Relaxed structures from a DFT study of these cases:
- an O vacancy with added 2 H near the interface of amorphous Al2O3 on amorphous SiO2
- an O vacancy near the interface of amorphous Al2O3 on amorphous SiO2

They can include metastable forms and reference structures, such as a clean host or a free molecule. Learned potentials proposed many of the starting structures, and made any amorphous part.

A periodic cell (Al52H2O147Si35, charge +2), relaxed in r2SCAN:
236
Lattice="11 0 0 0 11 0 0 0 24.3453" pbc="T T T"
Al 2.392 8.353 0.002
Al 5.349 1.007 0.079
Al 2.481 2.891 0.117
O 2.889 6.314 0.185
Si 7.113 7.373 0.212
O 4.191 8.693 0.325
O 1.032 1.936 0.354
Si 8.909 5.13 0.448
O 4.049 2.138 0.487
Al 6.019 4.766 0.574
O 2.35 10.262 0.559
Al 0.854 0.196 0.7
Al 10.52 2.796 0.846
O 9.438 1.526 1.147
O 7.668 4.328 1.208
O 6.055 6.51 1.157
Al 9.849 7.715 1.182
O 8.09 8.27 1.202
Al 3.818 10.021 1.537
O 5.129 0.189 1.695
O 9.529 6.006 1.718
O 1.867 7.965 1.665
O 2.601 3.657 1.777
Al 2.373 6.286 1.91
O 5.424 4.061 2.063
Al 4.148 2.914 2.157
O 10.894 3.519 2.438
Al 8.492 1.254 2.517
O 10.522 8.53 2.524
O 0.626 10.875 2.469
Al 7.418 9.083 2.747
O 7.489 10.823 2.727
Al 1.267 9.196 2.795
Al 5.423 6.763 2.867
Al 7.087 4.081 3.016
O 1.201 5.515 2.994
O 5.824 8.439 2.959
O 7.073 2.245 3.102
Al 10.324 5.108 3.058
O 3.066 9.886 3.126
Al 5.92 0.844 3.198
Al 1.513 3.675 3.223
O 3.684 6.421 3.155
O 4.371 1.956 3.623
Al 0.292 0.854 3.877
O 9.594 1.382 3.923
O 8.696 4.245 3.882
O 6.31 5.586 3.911
O 1.572 2.027 4.03
O 8.414 8.424 4.024
Al 10.201 8.015 4.236
O 2.819 4.043 4.445
O 10.151 6.281 4.356
O 0.972 8.56 4.44
Al 3.869 10.314 4.613
O 5.553 10.845 4.635
Al 3.033 5.743 4.726
Al 3.145 2.34 5.012
Al 9.357 2.542 5.245
O 10.723 3.655 5.414
Al 9.164 5.248 5.419
O 0.247 10.841 5.385
O 3.029 0.545 5.609
O 3.56 8.825 5.558
Al 6.172 5.955 5.724
Al 7.813 8.23 5.683
O 4.347 5.798 5.876
O 7.939 6.419 5.893
Al 1.894 8.308 5.866
O 1.866 6.557 5.963
O 7.935 10.053 6.046
Al 6.509 0.108 6.147
O 6.086 7.773 6.15
O 9.842 8.438 6.126
Al 9.65 10.48 6.306
O 8.576 3.734 6.427
Al 1.597 0.08 6.497
O 6.662 1.755 6.507
O 9.572 1.294 6.577
Al 4.737 8.612 6.831
O 3.398 3.041 6.852
O 6.047 4.574 6.96
O 10.148 5.661 6.98
Al 7.116 3.223 7.234
Al 10.445 3.928 7.171
O 5.562 10.118 7.2
Al 4.281 4.623 7.338
O 1.699 9.463 7.295
Al 9.934 7.295 7.518
Al 1.507 5.86 7.573
O 1.195 1.319 7.658
O 1.115 4.164 7.705
Al 2.128 2.786 8.115
O 9.982 10.429 8.099
Al 10.476 1.165 8.221
O 3.141 5.785 8.256
O 0.48 7.116 8.44
H 7.995 5.668 8.51
O 4.067 8.763 8.489
O 10.018 2.855 8.579
O 8.734 8.022 8.616
Al 2.472 9.345 8.944
Al 5.699 9.787 8.935
O 7.346 3.277 9.04
O 4.505 4.076 9.181
Al 8.782 9.7 9.177
O 7.3 10.633 9.203
Al 7.533 6.875 9.411
O 5.03 0.278 9.687
O 6.295 8.193 9.737
O 1.971 2.711 9.895
Al 8.911 3.057 9.896
Al 6.032 4.035 9.986
Al 3.361 5.227 10.013
O 2.481 10.782 9.958
O 10.923 0.869 10.146
Al 0.708 6.921 10.191
O 1.554 5.382 10.27
O 1.976 8.185 10.258
Al 6.63 0.867 10.419
O 6.282 5.723 10.44
O 8.456 1.466 10.684
Al 1.654 1.187 10.775
O 9.281 9.916 10.821
O 9.737 4.089 11.031
O 3.964 6.681 10.976
Si 9.692 0.406 11.149
O 8.302 6.776 11.096
Al 4.076 10.784 11.08
O 6.081 2.647 11.168
Al 5.636 7.308 11.167
Al 1.44 3.906 11.366
H 7.708 6.079 11.449
O 10.678 7.491 11.411
Si 2.982 7.889 11.537
O 4.016 9.101 11.62
O 3.264 4.121 11.7
O 5.91 0.051 11.872
O 3.074 0.84 12.083
O 0.913 2.291 12.16
Si 9.402 7.221 12.3
O 7.663 4.155 12.526
Si 9.284 4.351 12.587
O 10.049 0.656 12.688
Si 6.493 3.085 12.734
O 0.906 4.901 12.726
O 6.249 7.763 12.711
O 2.152 7.344 12.774
O 9.448 5.846 13.14
O 8.76 8.343 13.234
Si 10.791 1.955 13.347
Si 3.673 4.008 13.299
O 5.285 3.915 13.381
Si 6.184 0.301 13.462
O 6.945 1.75 13.524
O 9.816 3.203 13.547
Si 1.673 5.989 13.617
Si 3.275 1.046 13.72
Si 7.219 8.453 13.806
O 3.107 2.633 13.966
O 6.986 10.06 14.042
O 4.733 0.501 14.13
O 3.078 5.281 14.096
O 2.225 0.116 14.493
O 0.215 1.598 14.832
O 0.707 6.532 14.761
O 7.079 7.756 15.239
Si 1.137 0.54 15.634
Si 10.996 6.522 16.212
O 0.31 10.298 16.177
O 9.822 5.413 16.384
O 10.319 7.969 16.476
O 1.893 1.286 16.813
Si 6.893 7.824 16.852
O 5.418 7.268 17.206
O 1.17 6.237 17.261
Si 10.696 9.304 17.304
O 7.119 9.394 17.309
O 7.822 6.688 17.524
O 8.162 1.161 17.588
O 1.705 3.699 17.676
Si 8.864 5.474 17.714
O 8.21 3.975 17.9
O 3.201 8.258 17.891
Si 1.879 2.178 18.147
O 9.466 9.978 18.071
Si 7.976 10.574 18.091
Si 1.891 5.197 18.248
O 3.454 5.633 18.241
Si 4.238 7.065 18.264
O 0.719 8.928 18.474
Si 8.012 2.498 18.571
O 3.296 1.979 18.901
O 9.784 5.993 18.946
Si 2.228 8.941 18.98
O 0.74 1.625 19.187
O 6.519 2.268 19.198
O 2.675 10.457 19.198
O 7.293 10.761 19.56
O 1.157 5.213 19.7
O 9.05 2.415 19.839
O 4.745 7.226 19.815
Si 3.334 0.722 19.929
Si 6.334 0.949 20.145
O 4.843 0.373 20.25
Si 10.7 5.697 20.252
O 2.359 8.068 20.337
Si 0.775 1.298 20.797
Si 3.697 7.482 21.032
O 9.776 4.664 21.074
O 2.354 1.093 21.192
Si 9.608 3.095 21.216
O 10.905 0.031 21.277
O 10.985 6.832 21.33
O 6.63 1.382 21.648
O 0.093 2.539 21.566
O 3.411 6.168 21.913
O 4.301 8.613 22.018
O 9.844 8.901 22.181
O 8.615 2.805 22.457
Si 10.043 10.453 22.541
Si 10.979 7.811 22.595
O 8.618 0.18 22.742
Si 7.716 1.511 22.817
O 1.477 8.326 22.915
O 2.479 4.056 23.236
Si 3.445 5.331 23.286
Si 5.061 9.13 23.308
O 5.145 10.702 23.346
O 6.462 8.322 23.472
O 4.965 4.854 23.604
O 7.987 6.162 23.892
O 10.482 7.222 24.032
O 10.783 10.469 23.965
O 6.871 1.762 24.179
O 10.027 4.173 24.248

A periodic cell (Al52H2O147Si35), relaxed in r2SCAN:
236
Lattice="11 0 0 0 11 0 0 0 24.3453" pbc="T T T"
Al 2.425 8.754 0.04
Al 2.594 2.966 0.149
Al 5.408 1.015 0.156
Si 7.181 7.433 0.219
O 4.234 8.705 0.26
O 1.116 2.039 0.358
O 3.09 6.159 0.359
O 4.142 2.184 0.499
Si 8.971 5.208 0.462
Al 6.071 4.925 0.683
O 2.575 10.429 0.669
Al 1.054 0.314 0.786
Al 10.616 2.906 0.874
O 8.18 8.444 1.074
O 9.512 1.651 1.169
O 7.737 4.402 1.203
Al 9.919 7.829 1.173
O 6.223 6.629 1.291
O 1.968 8.085 1.627
O 9.617 6.123 1.691
O 5.226 0.274 1.777
O 2.708 3.677 1.812
Al 4.239 9.793 1.789
Al 2.55 6.448 1.98
O 5.513 4.071 2.08
Al 4.245 2.931 2.181
O 0.037 3.679 2.423
Al 8.556 1.362 2.535
O 10.607 8.643 2.508
O 0.752 10.967 2.518
O 5.71 8.764 2.581
Al 7.444 9.222 2.59
Al 1.391 9.279 2.838
O 7.572 10.929 2.769
Al 7.156 4.154 3.03
Al 10.377 5.223 3.048
O 1.374 5.662 3.087
O 7.157 2.322 3.205
Al 1.643 3.799 3.236
O 3.172 9.869 3.211
Al 5.971 0.921 3.309
O 3.792 6.66 3.3
Al 5.559 7.086 3.283
O 4.466 2.043 3.688
O 8.811 4.43 3.733
O 8.318 8.287 3.761
Al 0.394 0.964 3.917
O 9.681 1.444 3.904
O 1.693 2.128 3.99
O 6.353 5.563 3.952
Al 10.253 8.082 4.191
O 10.203 6.343 4.382
O 1.051 8.574 4.43
O 2.917 4.179 4.492
O 5.524 10.845 4.671
Al 2.979 5.906 4.77
Al 3.854 10.277 4.769
Al 3.203 2.399 5.022
O 5.991 7.792 5.179
Al 9.371 2.467 5.308
O 10.818 3.434 5.428
Al 9.1 5.281 5.366
O 0.292 10.973 5.413
Al 7.888 8.269 5.475
O 3.022 0.572 5.668
Al 6.189 5.964 5.732
O 3.495 8.79 5.671
O 9.785 8.647 5.82
O 7.89 10.064 5.93
O 4.313 6.075 6.001
O 7.927 6.482 6.002
Al 1.797 8.377 5.965
O 8.293 3.665 6.069
O 1.84 6.625 6.15
Al 9.639 10.432 6.246
Al 6.412 10.931 6.231
Al 1.578 0.184 6.588
O 9.447 1.255 6.6
O 3.398 3.04 6.737
Al 4.804 8.093 6.684
O 6.42 1.535 6.772
O 5.905 4.452 6.767
O 10.163 5.492 6.843
Al 6.973 3.1 7.064
Al 10.856 3.902 7.073
O 5.628 9.66 7.13
Al 4.221 4.632 7.289
O 1.549 9.536 7.357
O 1.168 1.453 7.731
O 1.384 4.242 7.792
Al 1.675 5.963 7.804
O 9.902 10.447 8.075
Al 10.356 1.252 8.219
Al 9.594 6.483 8.161
Al 2.406 2.83 8.271
O 9.979 3.042 8.397
O 3.344 5.866 8.403
O 8.517 7.896 8.45
Al 6.804 7.139 8.538
O 3.871 8.715 8.468
O 0.324 6.87 8.648
O 7.23 3.383 8.873
Al 5.451 9.577 8.893
O 4.149 3.644 9.005
Al 2.34 9.327 8.971
Al 8.708 9.57 9.015
Al 8.821 4.195 9.161
O 7.165 10.361 9.195
O 4.9 0.096 9.678
Al 5.735 3.64 9.819
O 6.038 8.096 9.826
O 1.862 2.67 9.985
O 2.31 10.763 10
O 10.71 0.968 10.133
Al 3.644 5.327 10.159
O 1.847 8.175 10.333
Al 6.546 0.55 10.434
O 5.529 5.279 10.375
O 1.689 5.369 10.367
Al 0.704 6.818 10.382
H 9.997 2.91 10.736
O 9.463 9.684 10.65
Al 1.497 1.149 10.783
O 8.2 1.032 10.901
O 9.613 3.801 10.868
H 10.03 8.513 11.008
Si 9.571 0.246 11.119
O 5.891 2.38 11.079
O 7.698 6.589 11.089
Al 3.925 10.742 11.116
O 3.963 6.828 11.183
Al 5.89 6.936 11.224
O 10.238 7.46 11.23
Al 1.577 3.841 11.375
O 3.337 4.057 11.749
Si 2.884 7.927 11.653
O 5.718 10.843 11.893
O 3.553 9.294 12.004
O 3.03 0.949 12.059
Si 8.861 6.96 12.094
O 0.819 2.214 12.18
O 7.492 3.963 12.335
Si 9.066 4.124 12.459
O 10.117 0.4 12.639
Si 6.353 2.874 12.606
O 0.877 4.733 12.738
O 1.839 7.217 12.673
O 9.389 5.628 12.853
O 5.965 7.65 12.851
O 8.523 8.118 13.154
Si 10.695 1.782 13.304
O 9.62 2.973 13.383
O 5.261 3.733 13.426
Si 3.667 3.957 13.354
Si 6.038 0.16 13.452
O 6.84 1.586 13.451
Si 1.589 5.873 13.606
Si 3.188 1.047 13.695
Si 7.03 8.326 13.832
O 3.013 2.625 14.035
O 3.052 5.272 14.083
O 6.851 9.943 14.079
O 4.619 0.465 14.16
O 2.097 0.131 14.44
O 0.044 1.545 14.841
O 0.641 6.375 14.787
O 7.069 7.69 15.309
Si 1.053 0.542 15.614
O 0.292 10.278 16.204
Si 10.998 6.477 16.254
O 9.814 5.392 16.476
O 10.354 7.94 16.509
O 1.825 1.312 16.772
Si 6.899 7.817 16.908
O 1.189 6.231 17.297
O 5.43 7.253 17.267
Si 10.715 9.28 17.337
O 7.127 9.397 17.34
O 7.837 6.708 17.619
O 8.213 1.163 17.658
O 1.754 3.705 17.69
Si 8.877 5.495 17.812
O 3.224 8.261 17.929
O 8.229 3.994 18.003
Si 1.909 2.171 18.122
O 9.477 9.94 18.106
Si 8 10.565 18.129
Si 1.909 5.194 18.289
O 3.467 5.636 18.299
Si 4.253 7.066 18.326
O 0.752 8.945 18.508
Si 8.069 2.5 18.649
O 3.352 1.928 18.814
O 9.816 6.046 19.017
Si 2.259 8.941 19.027
O 0.796 1.65 19.198
O 6.585 2.268 19.285
O 2.725 10.447 19.271
O 7.321 10.737 19.597
O 1.161 5.19 19.733
Si 3.395 0.746 19.93
O 9.126 2.429 19.896
O 4.774 7.231 19.862
Si 6.408 0.94 20.223
O 4.895 0.426 20.303
Si 10.733 5.723 20.321
O 2.39 8.047 20.364
Si 0.86 1.398 20.822
O 9.764 4.713 21.122
Si 3.748 7.536 21.097
O 2.442 1.198 21.181
O 0 0.151 21.347
Si 9.667 3.135 21.274
O 0.083 6.846 21.39
O 0.197 2.667 21.555
O 6.778 1.321 21.71
O 4.372 8.763 21.942
O 3.51 6.271 22.04
O 10.031 8.986 22.188
O 8.713 2.783 22.517
Si 0.13 7.87 22.627
Si 10.209 10.518 22.631
O 8.765 0.182 22.885
Si 7.823 1.49 22.92
O 1.633 8.398 22.921
O 2.676 4.059 23.204
Si 5.128 9.164 23.287
Si 3.607 5.36 23.379
O 6.487 8.289 23.419
O 5.292 10.725 23.386
O 5.164 4.942 23.6
O 8.097 6.257 23.889
O 0.018 10.528 24.019
O 10.625 7.33 24.057
O 10.095 4.259 24.25
O 6.959 1.734 24.252

A periodic cell (Al52H2O147Si35), relaxed in r2SCAN:
236
Lattice="11 0 0 0 11 0 0 0 24.3453" pbc="T T T"
Al 2.495 8.445 0.019
Al 5.376 0.955 0.132
Al 2.57 2.93 0.092
O 2.992 6.241 0.183
Si 7.213 7.368 0.153
O 4.313 8.576 0.232
O 1.149 1.95 0.391
Si 9.012 5.13 0.401
O 4.097 2.124 0.491
Al 6.117 4.779 0.553
O 2.608 10.222 0.619
Al 1.131 0.182 0.732
Al 10.601 2.792 0.838
O 7.77 4.318 1.137
O 8.168 8.333 1.102
O 9.465 1.576 1.151
O 6.197 6.515 1.157
Al 9.92 7.753 1.184
O 9.614 6.041 1.647
O 1.996 7.933 1.649
O 5.227 0.172 1.733
O 2.713 3.781 1.71
Al 4.188 9.73 1.691
Al 2.496 6.247 1.898
O 5.533 4.039 2.011
Al 4.222 2.946 2.131
O 10.973 3.597 2.375
O 10.641 8.521 2.521
O 0.752 10.812 2.45
Al 8.563 1.288 2.55
O 5.719 8.609 2.576
Al 7.431 9.131 2.637
Al 1.415 9.146 2.819
O 7.561 10.854 2.76
Al 5.52 6.845 2.899
Al 7.212 4.097 2.972
Al 10.372 5.176 3.022
O 1.293 5.561 3.022
O 7.157 2.273 3.148
Al 1.576 3.693 3.136
O 3.19 9.786 3.148
Al 5.975 0.875 3.243
O 3.787 6.433 3.182
O 4.454 1.985 3.584
O 1.696 1.977 3.74
O 8.827 4.4 3.728
Al 0.401 0.813 3.846
O 6.419 5.574 3.831
O 8.389 8.308 3.825
O 9.703 1.365 3.911
Al 10.282 8.041 4.23
O 2.817 4.023 4.39
O 10.211 6.301 4.361
O 1.083 8.525 4.458
Al 3.014 5.726 4.731
Al 3.892 10.255 4.667
O 5.565 10.864 4.673
Al 3.124 2.252 4.864
O 6.136 7.767 5.294
Al 9.571 2.352 5.374
Al 9.149 5.251 5.385
O 0.29 10.908 5.406
O 2.96 0.483 5.506
O 0.067 3.228 5.478
Al 7.955 8.204 5.542
Al 6.235 5.906 5.633
O 3.58 8.779 5.58
O 4.386 5.568 5.827
O 9.815 8.578 5.893
Al 1.912 8.331 5.958
O 8.556 3.606 6.083
O 7.965 6.407 6.057
O 2.028 6.584 6.149
O 7.896 9.993 6.088
Al 6.462 0.002 6.254
Al 9.676 10.361 6.333
Al 5.003 8.288 6.506
Al 1.605 0.139 6.556
O 3.434 2.769 6.578
O 9.52 1.171 6.685
O 6.198 4.392 6.72
O 6.603 1.592 6.827
O 10.316 5.464 6.787
Al 4.489 4.137 6.948
Al 0.014 3.882 7.072
Al 7.298 3.105 7.175
O 5.49 9.876 7.17
O 1.648 9.506 7.354
O 1.271 1.389 7.742
O 1.6 4.258 7.73
Al 1.787 5.989 7.831
Al 9.705 6.366 8.181
O 9.981 10.377 8.162
Al 10.476 1.232 8.29
Al 2.519 2.793 8.269
O 10.155 3.019 8.404
O 0.43 6.937 8.573
O 4.309 3.595 8.707
Al 4.614 7.304 8.686
O 8.682 7.83 8.727
O 3.309 6.116 8.755
O 3.798 8.922 8.91
Al 5.497 9.706 8.944
O 7.421 3.513 8.953
Al 2.179 9.439 9.104
Al 8.721 9.581 9.076
O 7.179 10.351 9.268
Al 9.137 4.157 9.392
H 8.141 7.401 9.464
O 4.926 0.249 9.663
Al 5.801 3.77 9.723
O 5.864 8.048 9.744
O 1.882 2.767 9.978
O 2.293 10.893 10.05
O 10.787 0.956 10.164
Al 6.537 0.691 10.425
O 5.389 5.342 10.39
Al 0.607 6.901 10.355
Al 3.481 5.404 10.476
O 1.579 5.453 10.453
O 1.736 8.282 10.458
O 8.216 1.163 10.778
O 9.394 9.819 10.769
Al 1.54 1.283 10.855
O 5.879 2.48 10.987
O 9.954 4.015 10.999
O 7.748 6.75 11.031
H 9.916 9.032 11.133
Al 3.93 10.83 11.096
Si 9.576 0.45 11.151
Al 5.957 7.001 11.206
O 3.908 6.956 11.285
O 10.254 7.478 11.271
Al 1.281 3.933 11.393
O 3.194 4.122 11.771
Si 2.82 8.062 11.762
O 5.74 10.921 11.868
O 3.084 1.071 12.063
O 7.6 3.972 12.13
Si 8.914 7.045 12.105
O 3.509 9.434 12.055
O 0.827 2.28 12.253
Si 9.175 4.24 12.42
Si 6.396 2.994 12.497
O 10.019 0.567 12.689
O 6.005 7.745 12.817
O 0.842 4.835 12.859
O 1.874 7.35 12.853
O 9.242 5.736 12.995
O 8.548 8.252 13.122
O 5.283 3.881 13.271
Si 3.668 4.03 13.343
Si 6.056 0.256 13.426
O 6.827 1.7 13.375
Si 10.657 1.923 13.364
O 9.616 3.128 13.484
Si 3.224 1.124 13.701
Si 1.603 5.96 13.69
Si 7.066 8.429 13.803
O 3.097 2.696 14.079
O 3.081 5.335 14.109
O 6.878 10.046 14.06
O 4.647 0.521 14.164
O 2.11 0.216 14.427
O 0.036 1.604 14.881
O 0.675 6.435 14.895
O 7.087 7.772 15.277
Si 1.058 0.586 15.605
O 0.307 10.302 16.18
Si 10.945 6.53 16.305
O 9.764 5.435 16.497
O 10.284 7.991 16.535
O 1.827 1.329 16.786
Si 6.865 7.861 16.868
O 5.377 7.298 17.175
Si 10.682 9.341 17.321
O 7.087 9.434 17.332
O 1.093 6.299 17.404
O 8.13 1.215 17.641
O 7.772 6.747 17.618
O 1.716 3.743 17.672
Si 8.807 5.528 17.813
O 3.173 8.3 17.879
O 8.143 4.034 18
Si 1.875 2.213 18.118
O 9.447 10.035 18.068
Si 7.952 10.612 18.103
Si 4.211 7.103 18.246
Si 1.86 5.221 18.302
O 3.417 5.676 18.268
O 0.702 9.001 18.51
Si 7.994 2.54 18.641
O 3.304 1.98 18.844
O 9.738 6.04 19.043
Si 2.219 8.971 18.994
O 0.746 1.699 19.186
O 2.691 10.475 19.246
O 6.52 2.298 19.299
O 7.275 10.766 19.577
O 1.119 5.164 19.753
O 4.766 7.265 19.774
Si 3.342 0.77 19.928
O 9.061 2.464 19.884
Si 6.351 0.953 20.211
O 4.839 0.441 20.307
Si 10.689 5.719 20.318
O 2.378 8.063 20.325
Si 0.792 1.383 20.795
Si 3.742 7.518 21.015
O 2.372 1.193 21.179
O 9.749 4.713 21.157
O 10.94 0.103 21.256
Si 9.602 3.138 21.274
O 0.042 6.861 21.363
O 0.104 2.604 21.588
O 6.72 1.3 21.708
O 3.507 6.206 21.908
O 4.384 8.685 21.926
O 9.982 8.972 22.208
O 8.611 2.821 22.504
Si 0.098 7.861 22.616
Si 10.182 10.519 22.584
O 8.75 0.213 22.856
Si 7.773 1.493 22.901
O 1.612 8.346 22.906
O 2.626 4.028 23.15
Si 3.56 5.331 23.266
Si 5.159 9.096 23.251
O 6.548 8.254 23.362
O 5.282 10.659 23.367
O 5.096 4.878 23.553
O 8.108 6.171 23.835
O 0.031 10.561 23.938
O 10.602 7.294 24.044
O 6.894 1.738 24.23
O 10.138 4.172 24.205

A periodic cell (Al52H2O147Si35), relaxed in r2SCAN:
236
Lattice="11 0 0 0 11 0 0 0 24.3453" pbc="T T T"
Al 5.341 1.003 0.129
Al 2.53 2.973 0.117
Al 2.452 8.459 0.05
O 2.961 6.265 0.234
Si 7.166 7.405 0.214
O 4.264 8.602 0.234
O 1.113 1.986 0.425
O 4.05 2.16 0.507
Si 8.968 5.165 0.46
Al 6.076 4.87 0.642
O 2.564 10.238 0.65
Al 1.098 0.211 0.758
Al 10.57 2.84 0.866
O 8.162 8.392 1.1
O 9.433 1.629 1.18
O 7.731 4.36 1.207
Al 9.9 7.78 1.188
O 6.19 6.582 1.272
O 5.189 0.223 1.731
O 2.666 3.82 1.746
O 9.599 6.077 1.702
O 1.937 7.938 1.678
Al 4.174 9.758 1.7
O 5.489 4.043 2.044
Al 2.503 6.278 1.962
Al 4.173 2.966 2.154
O 10.955 3.674 2.399
O 10.602 8.549 2.54
O 5.686 8.712 2.549
O 0.708 10.833 2.475
Al 8.517 1.345 2.568
Al 7.407 9.198 2.594
Al 1.377 9.166 2.841
O 7.529 10.908 2.767
Al 7.14 4.12 3.017
Al 10.325 5.205 3.094
Al 5.517 6.994 3.144
Al 5.922 0.902 3.249
O 7.109 2.302 3.197
Al 1.546 3.707 3.187
O 1.325 5.603 3.178
O 3.148 9.787 3.151
O 3.766 6.502 3.263
O 4.397 1.989 3.599
O 1.638 1.993 3.776
O 8.777 4.424 3.78
O 8.335 8.326 3.785
Al 0.34 0.836 3.86
O 9.664 1.438 3.918
O 6.342 5.534 3.904
Al 10.222 8.088 4.237
O 2.804 4.004 4.426
O 10.148 6.341 4.437
O 1.024 8.538 4.491
Al 2.902 5.724 4.732
Al 3.818 10.265 4.673
O 5.486 10.872 4.658
Al 3.085 2.247 4.894
O 5.959 7.759 5.063
Al 9.514 2.449 5.364
Al 8.987 5.316 5.416
O 0.208 10.923 5.408
O 2.886 0.479 5.522
O 0.019 3.316 5.485
Al 7.853 8.245 5.474
O 3.5 8.789 5.602
Al 6.101 5.902 5.687
O 4.255 5.571 5.879
O 9.725 8.61 5.909
O 7.807 6.491 6.016
Al 1.845 8.333 6.002
O 7.833 10.046 5.953
Al 6.406 0.034 6.21
O 8.511 3.694 6.15
O 1.879 6.587 6.254
Al 9.582 10.45 6.314
H 10.884 6.129 6.378
Al 4.967 8.3 6.432
Al 1.522 0.135 6.566
O 3.395 2.746 6.619
O 9.444 1.256 6.661
O 6.528 1.628 6.757
O 6.11 4.41 6.778
O 10.252 5.527 6.809
Al 4.398 4.147 7.005
Al 10.979 3.9 7.107
O 5.51 9.849 7.122
Al 7.231 3.115 7.178
O 1.579 9.511 7.376
H 9.361 8.104 7.524
O 1.218 1.395 7.739
O 1.573 4.248 7.757
Al 1.804 5.963 7.986
O 9.925 10.455 8.113
Al 10.43 1.236 8.312
Al 2.475 2.751 8.291
O 10.13 3.029 8.409
O 8.92 7.982 8.41
Al 4.69 7.268 8.611
O 3.4 6.082 8.749
O 4.258 3.57 8.765
O 0.443 6.811 8.754
O 3.816 8.872 8.751
Al 5.522 9.686 8.91
O 7.389 3.434 8.952
Al 9.599 6.472 9.128
Al 2.226 9.43 9.081
Al 8.776 9.609 9.171
O 7.185 10.336 9.218
Al 9.088 4.03 9.472
O 4.943 0.201 9.671
Al 5.79 3.704 9.74
O 5.851 8.031 9.721
O 1.888 2.692 9.998
O 2.342 10.853 10.066
O 10.791 0.937 10.164
Al 6.584 0.647 10.418
O 5.442 5.295 10.381
O 1.717 5.351 10.445
O 1.861 8.267 10.433
Al 3.58 5.324 10.48
Al 0.823 6.847 10.534
O 8.235 1.189 10.758
O 9.397 9.794 10.768
Al 1.513 1.204 10.866
O 10.158 7.091 10.926
O 5.882 2.448 11.017
O 10.007 3.893 11.026
O 7.74 6.669 11.008
Si 9.557 0.347 11.132
Al 3.978 10.814 11.131
Al 5.993 6.981 11.181
O 3.978 6.889 11.331
Al 1.351 3.835 11.399
Si 2.908 8.026 11.747
O 3.267 4.039 11.783
O 5.781 10.897 11.87
Si 8.921 6.979 12.038
O 3.116 1.026 12.1
O 7.66 3.927 12.122
O 3.575 9.391 12.09
O 0.868 2.209 12.285
Si 9.237 4.186 12.438
Si 6.444 2.969 12.505
O 1.784 7.23 12.642
O 9.991 0.551 12.679
O 0.865 4.762 12.835
O 6.074 7.757 12.78
O 9.302 5.703 12.965
O 8.639 8.184 13.075
O 5.353 3.883 13.293
Si 6.123 0.228 13.426
O 6.871 1.682 13.39
Si 10.66 1.862 13.365
Si 3.736 3.998 13.353
O 9.668 3.108 13.537
Si 1.614 5.898 13.647
Si 3.288 1.093 13.732
Si 7.158 8.411 13.76
O 6.986 10.029 14.026
O 3.181 2.672 14.113
O 3.108 5.329 14.064
O 4.713 0.473 14.175
O 2.186 0.194 14.482
O 0.714 6.45 14.838
O 0.051 1.526 14.878
O 7.135 7.759 15.242
Si 1.097 0.56 15.624
O 0.388 10.258 16.209
Si 10.985 6.52 16.264
O 9.814 5.415 16.462
O 10.313 7.971 16.512
O 1.823 1.343 16.807
Si 6.908 7.851 16.834
O 5.417 7.312 17.176
O 1.147 6.291 17.344
Si 10.718 9.306 17.326
O 7.138 9.422 17.301
O 8.178 1.2 17.63
O 7.808 6.723 17.573
O 1.738 3.752 17.694
Si 8.85 5.511 17.777
O 3.215 8.317 17.901
O 8.189 4.016 17.973
Si 1.883 2.22 18.138
O 9.487 10.015 18.065
Si 7.992 10.597 18.087
Si 1.897 5.241 18.29
O 3.455 5.688 18.256
Si 4.253 7.115 18.252
O 0.717 8.934 18.524
Si 8.028 2.527 18.624
O 3.314 1.979 18.857
O 9.772 6.035 19.009
Si 2.234 8.963 19.008
O 0.758 1.714 19.213
O 6.547 2.282 19.267
O 2.66 10.481 19.261
O 7.297 10.753 19.554
O 1.157 5.226 19.743
O 4.791 7.256 19.79
Si 3.349 0.764 19.933
O 9.081 2.46 19.88
Si 6.366 0.938 20.181
O 4.854 0.417 20.269
Si 10.71 5.74 20.301
O 2.399 8.059 20.339
Si 0.808 1.385 20.819
Si 3.766 7.526 21.027
O 9.785 4.715 21.132
O 2.393 1.196 21.195
O 10.961 0.1 21.282
Si 9.612 3.144 21.268
O 0.018 6.889 21.356
O 0.106 2.599 21.615
O 6.717 1.294 21.682
O 4.395 8.715 21.917
O 3.516 6.24 21.951
O 9.956 8.989 22.234
O 8.595 2.847 22.483
Si 0.07 7.87 22.625
Si 10.172 10.537 22.601
O 8.747 0.249 22.857
Si 7.755 1.519 22.883
O 1.581 8.357 22.93
O 2.61 4.072 23.178
Si 3.547 5.371 23.314
Si 5.124 9.127 23.267
O 6.51 8.285 23.412
O 5.233 10.692 23.381
O 5.082 4.938 23.62
O 8.06 6.203 23.899
O -0.001 10.581 23.97
O 10.57 7.29 24.051
O 6.869 1.762 24.207
O 10.083 4.209 24.238
